m-zirconia, Y<sub>Zr</sub> defect, spin-polarized, total moment 1 μB at charge state 0 and 0 μB at charge state -1
functional: DD-r2SCAN
remark: the same atoms are lower as another defect; the host also self-traps holes; such values missed their lab check
vertical hole photoionization energy of the defect in charge state 0: 2.29 eV

bixbyite In2O3 (Ia-3), Os on In's site, on the In site with 6 O neighbours at a mean 2.18 Å, net spin 2 μB at charge +3 and 3 μB at charge +2, in a metastable form at charge +3
functional: DD-r2SCAN
remark: the host also self-traps holes; such values missed their lab check
vertical hole photoionization energy of the defect in charge state +3: 1.50 eV

rutile titanium dioxide (#136), Mg<sub>Ti</sub> defect, spin-polarized, total moment 1 μB at charge state -1 and 0 μB at charge state -2
functional: HISS
remark: one charge is never the lowest (negative U); depends on the cell's size; the host also self-traps holes; such values missed their lab check
vertical hole photoionization energy of the defect in charge state -1: 2.57 eV

cubic zinc sulfide, V<sub>S</sub> defect, spin-polarized, total moment 1 μB at charge state -1 and 0 μB at charge state -2
functional: HSE06
remark: such energies were too low in their lab check
vertical optical ionization energy, electron to the conduction band, initial charge state -2: 0.80 eV
vertical photoluminescence energy for hole capture at charge -2: 2.58 eV

hexagonal lanthanum oxide, Ti<sub>La</sub> defect, net spin moment: 1 μB for charge 0, 0 μB for charge -1, metastable defect configuration for charge 0
functional: r²SCAN
remark: the spin is unsure; such energies were too low in their lab check
vertical optical ionization energy, electron to the conduction band, initial charge state -1: 1.48 eV

baddeleyite-type hafnium oxide, La<sub>Hf</sub>–Zr<sub>Hf</sub>, spin-polarized, total moment 1 μB at charge state 0 and 0 μB at charge state -1
functional: HISS
remark: the host also self-traps holes; such values missed their lab check
vertical hole photoionization energy of the defect in charge state 0: 2.91 eV

Si (silicon), Al<sub>Si</sub>–Al<sub>Si</sub>, spin-polarized, total moment 1 μB at charge state -1 and 0 μB at charge state -2
functional: r²SCAN
remark: the pair isn't bound at some charges; one charge would lose its carrier to a band; such energies were too low in their lab check
vertical optical ionization energy, electron to the conduction band, initial charge state -2: 0.10 eV
vertical photoluminescence energy for hole capture at charge -2: 0.67 eV

2H-tungsten disulfide (#194), H<sub>i</sub> defect, net spin moment: 0 μB for charge +1, 1 μB for charge 0, metastable defect configuration for charge +1
functional: HSE06
remark: such energies were too low in their lab check
vertical optical ionization energy, electron to the conduction band, initial charge state 0: 1.26 eV
vertical photoluminescence energy for hole capture at charge 0: 0.26 eV